{"compound": "(001) perovskite IrSrO3 surface", "system": "8.3 Å thick film", "method": "LDA", "remark": "doubtful: it includes the strain energy of another functional's geometry", "surface energy [J/m2]": 1.77}
{"compound": "ScPdIn2", "space_group": "Cmcm", "system": "(001) surface, 3.6 Å film", "method": "r²SCAN+D3(BJ)-ATM", "remark": "doubtful: it includes the strain energy of another functional's geometry", "surface energy [J/m2]": 1.50}
{"compound": "(010) VLiF4 surface", "space_group": "Cmmm", "system": "10.0 Å thick film", "method": "WC", "surface energy [J/m2]": 0.17}
{"compound": "(110) Bi2AgF8 surface", "space_group": "C2/m", "system": "7.0 Å thick film", "method": "PBEsol", "surface energy [J/m2]": 0.32}